Calculated properties

Q: What does PET-OMat-S (machine-learned potential) give for PtHfGe (P-62m)?
A: The volume is 17.2 A^3/atom.

Q: What does DFT-r2SCAN give for a Pb_In center (site 2 of 6) in AlIn6P7 (R3m) (1 out of 18)?
A: The a is 4.144 Å, the c-axis length is 71.35 Å, the mean dopant–neighbour distance over the 4 closest atoms is 2.701 Å and the volume change per atom is 1.162 %.